DFT results

According to r2SCAN+U, Ba1 F5 Ni1 (P212121, no. 19) has a band gap pressure coefficient of -7.2 meV/GPa, a calculated hydrostatic deformation potential of the gap (dE_g/dlnV) of 0.38 eV, a calculated rate of change of the minimum vertical gap with the natural logarithm of volume of 0.21 eV, a volume scaling exponent of the magnetic moment of 0.17 and a bulk modulus of 53.2 GPa.
At the r2SCAN level, Sc3Pt2Si4 (C2/m) shows a free-carrier plasma energy without interband screening of 3.09 eV, an unscreened plasma energy (minimum over polarisation directions) of 2.41 eV, an energy of the lowest-lying plasmon of 17.46 eV, an opaque-surface solar absorptance α_sol of 45 %, a luminous transmittance of a 10 nm thick film of 25 % and a bandwidth of hyperbolic dispersion of 0.00 eV.
At the r2SCAN level, As2 Pd8 Zn1 (Cm, no. 8) shows a Zn-site V_zz of 4.72 ×10²¹ V/m², a η_Q(Zn) of 0.15, a magnitude of the Zn quadrupole coupling constant of 13.9 MHz, a highest NQR transition frequency for Zn of 4.16 MHz, an As-site V_zz of -4.30 ×10²¹ V/m² and a η_Q(As) of 0.80.
At the r2SCAN shifted to the HSE06 gap level, O12 Rb2 Te3 Zr1 (R-3m, no. 166) shows a direct absorption onset at α = 1 μm⁻¹ of 4.32 eV, a calculated absorption edge offset above E_g of 0.77 eV, a direct absorption onset at α = 10 μm⁻¹ of 4.71 eV, an absorption coefficient at 589 nm from direct transitions of 0.00 per μm and an ideal solar conversion efficiency of a 0.5 micron thick PV cell without phonon-assisted absorption of 0.0 %.
According to r2SCAN, PuRuAsH2 (Cmcm) has an average QTAIM charge of Pu of 1.54 e, an average QTAIM charge of Ru of 0.06 e, an average QTAIM charge of As of -0.67 e and an average QTAIM charge of H of -0.46 e.
According to r2SCAN, Pt2InSn (P-6m2) has a reflectance at a wavelength of 450 nm of 48 %, a reflectance at a wavelength of 550 nm of 57 %, a reflectance at a wavelength of 633 nm of 63 % and a reflectance at a wavelength of 650 nm of 62 %.
At the r2SCAN level, MgZrS3 (P21/m) shows an elastic constant C11 of 81.5 GPa, an elastic constant C12 of 26.5 GPa, an elastic constant C13 of 38.4 GPa, an elastic constant C22 of 125 GPa, an elastic constant C23 of 22.8 GPa and an elastic constant C33 of 110 GPa.
At the r2SCAN+rVV10 level, Br8 Ge2 Pu1 Rb1 (P-1, no. 2) shows a local magnetic moment on Pu of 4.80 Bohr magnetons.